First-principles data

## interstitial H near the interface of orthorhombic HfO2(100) on amorphous SiO2, 0.8 Å into the amorphous SiO2 from interface 2, bonded to 1 O at charge +1, bonded to 2 Hf at charge -1
TASK results
remark: one site in one model; one charge is only metastable; the H stays a proton, with its electrons on the stack's own atoms; the same calculation in HSE06 missed its lab check
transition level above valence band of orthorhombic HfO2 (+1/0): 6.01 eV